Computed values

An atomically thin sheet of Se2Sn (biaxial strain ε∥ = +0.5%) was studied in HSE06, where its electron affinity equals 5.19 eV. Within PBE, the ordered Ge0.5Si0.5O2(010) surface (space group Cmmm) (9.2 Å thick) is found to have an electron affinity of 5.86 eV.